Calculated properties

Li2NpSnBr8 [P-1]
functional: r²SCAN+rVV10
electron effective mass: 22.00 m_0

Cl6InU [R-3]
functional: r²SCAN+U
electron effective mass: 26.00 m_0

FeNaO8P2 [P-1]
functional: r²SCAN+U
electron effective mass: 27.00 m_0

HgNb2O6 [C2/m]
functional: DFT-r2SCAN
electron effective mass: 0.97 m_0